DFT results

crystal	symmetry	functional	result	measured
fluorite EuF2	-	DFT-PBE	volumetric mass density 6.21 g/cm^3; energy relative to the most stable decomposition products -553 meV per atom; cohesive energy of the solid 5.18 eV atom⁻¹; Fermi-level density of states 0.15 per eV per atom	density 6.495 g/cm³ (293 K)
SnCa2	Pnma	DFT-r2SCAN	volumetric mass density 3.45 g/cm^3; energy relative to the most stable decomposition products -66 meV per atom; cohesive energy of the solid 3.24 eV atom⁻¹	density 3.47 g/cm³ (single crystal, 273 K)
Be2Cr	Fd-3m	DFT-r2SCAN	volumetric mass density 4.07 g/cm^3; energy relative to the most stable decomposition products -176 meV per atom; cohesive energy of the solid 3.97 eV atom⁻¹	Be2Cr (P63/mmc): density 4.245 g/cm³ (X-ray density)
CLYC (YLiCs2Cl6)	-	DFT-PBE	volumetric mass density 3.19 g/cm^3; energy relative to the most stable decomposition products 0 meV per atom; cohesive energy of the solid 3.76 eV atom⁻¹	density 3.31 g/cm³